Calculated properties

Rb2O2 (space group Immm) by r2SCAN => ⟨V_Bader⟩(Rb) 26.2 Å^3, ⟨V_Bader⟩(O) 16.5 Å^3
FrGdZnTe3 (space group Cmcm) by r2SCAN+rVV10 => ⟨V_Bader⟩(Fr) 43.7 Å^3, ⟨V_Bader⟩(Gd) 18.5 Å^3, ⟨V_Bader⟩(Zn) 16.6 Å^3, ⟨V_Bader⟩(Te) 47.3 Å^3
Ba2Rh3Bi4 (space group No. 69) by r2SCAN+rVV10 => ⟨V_Bader⟩(Ba) 26.8 Å^3, ⟨V_Bader⟩(Rh) 21.5 Å^3, ⟨V_Bader⟩(Bi) 31.1 Å^3
Ca8Ag2Au (space group No. 12) by r2SCAN => ⟨V_Bader⟩(Ca) 25.8 Å^3, ⟨V_Bader⟩(Ag) 59.4 Å^3, ⟨V_Bader⟩(Au) 52.4 Å^3
NbRu (space group P4/mmm) by r2SCAN => ⟨V_Bader⟩(Nb) 13.3 Å^3, ⟨V_Bader⟩(Ru) 18.3 Å^3
MnPtSnO6 (space group No. 102) by r2SCAN+U => ⟨V_Bader⟩(Mn) 6.9 Å^3, ⟨V_Bader⟩(Pt) 12.3 Å^3, ⟨V_Bader⟩(Sn) 9.6 Å^3, ⟨V_Bader⟩(O) 11.3 Å^3
PrCu2Si2 (space group No. 139) by r2SCAN => ⟨V_Bader⟩(Pr) 19.3 Å^3, ⟨V_Bader⟩(Cu) 14.2 Å^3, ⟨V_Bader⟩(Si) 17.7 Å^3
KLiNpBr6 (space group P-31c) by r2SCAN+U => ⟨V_Bader⟩(K) 23.0 Å^3, ⟨V_Bader⟩(Li) 4.0 Å^3, ⟨V_Bader⟩(Np) 19.6 Å^3, ⟨V_Bader⟩(Br) 42.9 Å^3
C20H36N4O10 (space group No. 2) by r2SCAN+rVV10 => ⟨V_Bader⟩(C) 8.1 Å^3, ⟨V_Bader⟩(H) 5.1 Å^3, ⟨V_Bader⟩(O) 16.9 Å^3, ⟨V_Bader⟩(N) 13.7 Å^3
C22H16Cl2N6O4 (space group No. 2) by r2SCAN+rVV10 => ⟨V_Bader⟩(C) 9.4 Å^3, ⟨V_Bader⟩(H) 5.2 Å^3, ⟨V_Bader⟩(O) 16.6 Å^3, ⟨V_Bader⟩(N) 18.5 Å^3, ⟨V_Bader⟩(Cl) 27.3 Å^3
NaZn2(SO3)2(OH)·H2O (space group No. 2) by r2SCAN+rVV10 => ⟨V_Bader⟩(Na) 8.9 Å^3, ⟨V_Bader⟩(Zn) 8.9 Å^3, ⟨V_Bader⟩(H) 1.7 Å^3, ⟨V_Bader⟩(S) 13.7 Å^3, ⟨V_Bader⟩(O) 14.3 Å^3
MgIrSi (space group No. 62) by r2SCAN => ⟨V_Bader⟩(Mg) 5.6 Å^3, ⟨V_Bader⟩(Ir) 27.2 Å^3, ⟨V_Bader⟩(Si) 13.3 Å^3
BaSrP2O7 (space group No. 62) by r2SCAN => ⟨V_Bader⟩(Ba) 23.9 Å^3, ⟨V_Bader⟩(Sr) 17.1 Å^3, ⟨V_Bader⟩(P) 2.9 Å^3, ⟨V_Bader⟩(O) 16.7 Å^3
platinum(II,IV) oxide (space group No. 223) by r2SCAN => ⟨V_Bader⟩(Pt) 14.8 Å^3, ⟨V_Bader⟩(O) 10.8 Å^3
Au13In2 (space group No. 2) by r2SCAN => ⟨V_Bader⟩(Au) 19.3 Å^3, ⟨V_Bader⟩(In) 15.7 Å^3
CoRh2Pt9 (space group No. 123) by r2SCAN => ⟨V_Bader⟩(Co) 9.7 Å^3, ⟨V_Bader⟩(Rh) 13.4 Å^3, ⟨V_Bader⟩(Pt) 15.6 Å^3
ordered Sc3AsTe1.5Se0.5 (space group No. 12) by r2SCAN => ⟨V_Bader⟩(Sc) 11.9 Å^3, ⟨V_Bader⟩(As) 31.2 Å^3, ⟨V_Bader⟩(Te) 37.1 Å^3, ⟨V_Bader⟩(Se) 30.2 Å^3
Nb3SeI4Cl3 (space group No. 156) by r2SCAN+rVV10 => ⟨V_Bader⟩(Nb) 14.4 Å^3, ⟨V_Bader⟩(Se) 28.8 Å^3, ⟨V_Bader⟩(I) 38.4 Å^3, ⟨V_Bader⟩(Cl) 28.0 Å^3
UMoB4 (space group Cmmm) by r2SCAN => ⟨V_Bader⟩(U) 17.3 Å^3, ⟨V_Bader⟩(Mo) 12.7 Å^3, ⟨V_Bader⟩(B) 8.3 Å^3
Ba2InO (space group No. 63) by r2SCAN+rVV10 => ⟨V_Bader⟩(Ba) 28.6 Å^3, ⟨V_Bader⟩(In) 40.7 Å^3, ⟨V_Bader⟩(O) 17.1 Å^3
Y3Zn2Al9 (space group No. 71) by r2SCAN => ⟨V_Bader⟩(Y) 16.6 Å^3, ⟨V_Bader⟩(Zn) 20.5 Å^3, ⟨V_Bader⟩(Al) 19.3 Å^3
Sr2Ni2Cu (space group No. 166) by r2SCAN+rVV10 => ⟨V_Bader⟩(Sr) 36.4 Å^3, ⟨V_Bader⟩(Ni) 18.9 Å^3, ⟨V_Bader⟩(Cu) 18.4 Å^3
Tl2WBr6 (space group I4/m) by r2SCAN+U+rVV10 => ⟨V_Bader⟩(Tl) 31.0 Å^3, ⟨V_Bader⟩(W) 14.3 Å^3, ⟨V_Bader⟩(Br) 32.9 Å^3
Ni2HfSi (space group No. 194) by r2SCAN => ⟨V_Bader⟩(Ni) 13.5 Å^3, ⟨V_Bader⟩(Hf) 12.7 Å^3, ⟨V_Bader⟩(Si) 14.1 Å^3